Crystal, Space group, System, Theory, Surface energy γ [J m-2]
rutile vanadium dioxide (110), "P42/mnm, no. 136", 9.6 Å film, r²SCAN, 0.56